First-principles data

SnS-type single-layer SnSiSeTe (top sublayer Si + Te, bottom sublayer Sn + Se), in a form with the cell's two metals shifted opposite ways, on the polar form's lattice / r2SCAN meta-GGA (remark: not checked against measurements; the gap closes away from the polar form, so it's sensitive to the k-mesh) / relative energy E_rel with the polar configuration as reference 171.19 meV per 4-atom cell
Janus monolayer of SnS-type PbGeSe2 with the GeSe half above and the PbSe half below, with the off-centring along the diagonal, lattice relaxed independently / r2SCAN meta-GGA (remark: not checked against measurements) / relative energy E_rel with the polar configuration as reference 40.27 meV per 4-atom cell
Janus monolayer of SnS-type SnSiSe2 with the SiSe half above and the SnSe half below, with the polar displacement turned along the zigzag axis, on the polar form's lattice / DFT (PBEsol) (remark: not checked against measurements; the gap closes away from the polar form, so it's sensitive to the k-mesh) / relative energy E_rel with the polar configuration as reference 104.14 meV per 4-atom cell
Janus monolayer of SnS-type PbSnTe2 with the SnTe half above and the PbTe half below, high-symmetry nonpolar form, at the FE lattice parameters / DFT-LDA (remark: not checked against measurements; it has no polar well) / relative energy E_rel with the polar configuration as reference 0.01 meV per 4-atom cell
single-layer GeS with the SnS-type structure, at -2% strain along the zigzag axis with the other axis held, in a form that is relaxed from a start with the two planes slid opposite ways, and the metals close together between the chalcogens, on the polar form's lattice / DFT-LDA (remark: not checked against measurements; the gap closes, so it's sensitive to the k-mesh) / relative energy E_rel with the polar configuration as reference 97.35 meV per 4-atom cell
single-layer GeTe with the SnS-type structure, with the polar displacement turned along the zigzag axis, on the polar form's lattice / r2SCAN+rVV10 (remark: not checked against measurements; the gap closes, so it's sensitive to the k-mesh) / relative energy E_rel with the polar configuration as reference 85.53 meV per 4-atom cell